{"compound": "trigonal SbB5N6", "space_group": "P3m1", "method": "r²SCAN+D3(BJ)", "crystal density [g/cm3]": 3.320, "mean nearest-neighbour distance [Å]": 1.583, "length of lattice vector a [Å]": 2.602, "c-axis length [Å]": 22.16, "⟨d_NN⟩ (Sb site, 3-fold coordination) [Å]": 1.985}